DFT results

crystal	symmetry	method	volume [Å³ per atom]
ScNa4SbO6	C2, no. 5	DFT (r2SCAN)	12
Ba-Ga-Al compound Ba5GaAl5	P-6m2, no. 187	DFT (r2SCAN)	32